{"compound": "Mg_W in W(110) (site depth 2.2 Å)", "method": "rev-vdW-DF2", "remark": "this method missed its lab check on pure metals", "energy to replace one tungsten atom with magnesium using the elemental solids as reservoirs [eV]": 1.27, "solute segregation energy (zero at the corresponding site 4.4 Å deep, negative where this site is more stable) [eV]": 0.09}
{"compound": "one Ru solute atom at a substitutional site 4.0 Å under the FM Ni(111) surface", "method": "rev-vdW-DF2", "remark": "this method missed its lab check on pure metals", "substitution energy of Ru for Ni relative to solid Ru and ferromagnetic bulk Ni [eV]": 0.52}
{"compound": "C in place of one Ru atom 4.4 Å below the Ru(10-11) surface", "system": "C relaxes off the site", "method": "r2SCAN+rVV10 on rescaled rev-vdW-DF2 geometries", "remark": "the same calculation in rev-vdW-DF2 missed its lab check on pure metals", "ΔE for host + CH₄(g) → host with C in place of one Ru + 2 H₂(g) + Ru(s) [eV]": 4.78}
{"compound": "Al_Si in MoSi₂(112) (tetragonal phase, Si termination, depth 4.4 Å)", "method": "r2SCAN+rVV10 on rescaled rev-vdW-DF2 geometries", "remark": "the same calculation in rev-vdW-DF2 missed its lab check on pure metals", "energy to replace one silicon atom with aluminum using the elemental solids as reservoirs [eV]": 0.11}
{"compound": "Si-terminated NiSi₂(111) slab with one Sb atom substituted for Si in its uppermost atomic plane", "method": "BEEF-vdW on rescaled rev-vdW-DF2 geometries", "remark": "the same calculation in rev-vdW-DF2 missed its lab check on pure metals", "substitutional impurity formation energy (μ_Sb set by gaseous SbH₃ minus 3/2 H₂, μ_Si by bulk solid Si) [eV]": -1.74, "solute segregation energy (zero at the corresponding site 4.6 Å deep, negative where this site is more stable) [eV]": -2.15}
{"compound": "Br in place of one N atom 2.1 Å below the TiN(100) surface", "method": "rev-vdW-DF2", "remark": "this method missed its lab check on pure metals; run without spin, though it may be magnetic", "substitution energy (Br taken from gaseous HBr minus ½ H2, N returned to gaseous NH3 minus 3/2 H2) [eV]": 6.84, "solute segregation energy (zero at the corresponding site 4.3 Å deep, negative where this site is more stable) [eV]": 0.37}
{"compound": "one Ge atom filling a single Cu vacancy 1.0 Å beneath the Al-terminated (001) facet of CuAl₂ (θ)", "system": "Ge relaxes off the site", "method": "RPBE on rescaled rev-vdW-DF2 geometries", "remark": "the same calculation in rev-vdW-DF2 missed its lab check on pure metals", "energy to replace one copper atom with germanium using the elemental solids as reservoirs [eV]": 0.48, "solute segregation energy (zero at the corresponding site 3.5 Å deep, negative where this site is more stable) [eV]": -0.74}
{"compound": "Hf_Rh in Rh(111) (site depth 4.3 Å)", "method": "rev-vdW-DF2", "remark": "this method missed its lab check on pure metals", "energy to replace one rhodium atom with hafnium using the elemental solids as reservoirs [eV]": -2.42}
{"compound": "single Ni-for-Rh substitution 0.2 Å under the mixed Al–Rh termination of RhAl(110)", "method": "RPBE on rescaled rev-vdW-DF2 geometries", "remark": "the same calculation in rev-vdW-DF2 missed its lab check on pure metals", "substitution energy relative to bulk Rh and ferromagnetic bulk Ni [eV]": 0.81, "solute segregation energy (zero at the corresponding site 4.3 Å deep, negative where this site is more stable) [eV]": -0.28}
{"compound": "H_Al defect 4.4 Å beneath the Al/Ir-terminated (110) surface of IrAl", "system": "H sits at the side of the vacancy, whose formation is included", "method": "BEEF-vdW on rescaled rev-vdW-DF2 geometries", "remark": "the same calculation in rev-vdW-DF2 missed its lab check on pure metals", "substitution energy (H taken from gaseous ½ H2, Al returned to solid Al) [eV]": 2.91}
{"compound": "B in place of one Nb atom in the top plane of the Nb(110) surface", "system": "B relaxes off the site", "method": "rev-vdW-DF2", "remark": "this method missed its lab check on pure metals", "substitutional impurity formation energy (μ_B set by gaseous BH₃ minus 3/2 H₂, μ_Nb by bulk solid Nb) [eV]": -0.52, "solute segregation energy (zero at the corresponding site 4.6 Å deep, negative where this site is more stable) [eV]": -0.66}
{"compound": "Mg_Al defect 4.9 Å beneath the Al/Sc-terminated (111) surface of Al₃Sc", "method": "r2SCAN+rVV10 on rescaled rev-vdW-DF2 geometries", "remark": "the same calculation in rev-vdW-DF2 missed its lab check on pure metals", "energy to replace one aluminum atom with magnesium using the elemental solids as reservoirs [eV]": 0.62}